Simulation summary

Task: estimate the r2SCAN+SOC result for a tin dopant on a tantalum site in C15 TaV$_{2}$ (space group No. 227) (1/8 substitution).
Answer: density of electronic states g(E) within roughly 0.4 eV on either side of the Fermi level 1.091 states/eV per atom